Calculated properties

[r2SCAN] AgSbOSe (space group P3m1): density of states within about 0.4 eV of the Fermi level = 0.308 states/eV per atom
[PET-OMat-S (machine-learned potential)] NiCoIrSi6 (space group I4mm): volume = 13.9 Å³/atom
[PBE] Hf3VB4 (space group Pm): volume = 12.1 Å³/atom
[PBEsol] FeCo2Ni (space group P-6m2): lattice constant a = 2.454 Å, lattice constant c = 8.086 Å, density = 9.154 g/cm³, mean distance to the nearest neighbour = 2.450 Å